First-principles data

bare monoclinic HfO2(-111), surface Hf atom (bonded to 6 O, and to O and C of the adsorbate; 0.9 Å below the adsorbate-free surface's top heavy atom) beside intact adsorbed CO2, coverage 0.76 per nm² by HSE06 ΔSCF on r2SCAN+rVV10 geometries (remark: its lab check passed, but had no case like this; its calibration, in a metal, may not carry over; less sure for a transition metal in a compound) → core-level Hf 4f7/2 binding energy (from the vacuum level of the adsorbate-free surface, calibrated to one measured line) 21.87 eV